First-principles data

## La4AsN3 in No. 221
MACE-MPA-0 (machine-learned potential) results
ΔEf: -1.12 eV per atom

## Ba3PtAs4 in No. 12, Co incorporated on the Pt sublattice (Co_Pt), 1/5 substitution
r²SCAN results
remark: doubtful: the moment doesn't fit the electron count, so bands are partly filled on this k-mesh
total spin moment per cell: 2.834 μB
maximum local spin moment: 1.887 μB

## Ba2Bi2O2Te3 in No. 12, (0 1 0)-oriented surface, 4.3 Å thick
DFT-LDA results
remark: doubtful: it includes the strain energy of another functional's geometry
γ_surf: 0.49 J/m²

## Sb2Se2Te in No. 166
HSEsol results
calculated largest gap near EF: 0.673 eV
calculated energy of the lowest unoccupied state relative to the highest occupied state: 0.673 eV

## InGa5S6 in No. 156, Sn incorporated on the In sublattice (Sn_In), 1/4 substitution
DSH results
remark: doubtful
calculated largest gap near EF: 1.698 eV
total spin moment per cell: 0.500 μB
maximum local spin moment: 0.028 μB

## HfGaS in P4/nmm
r²SCAN results
unit-cell parameter a: 3.560 Å
c lattice constant: 8.231 Å

## phenacite-type germanium nitride, (10-10)-oriented surface, 13.9 Å thick
GGA-PBEsol results
electron affinity (EA): 5.84 eV

## SrPb2B3P3O15 in C2
r²SCAN results
ΔEf: -2.54 eV per atom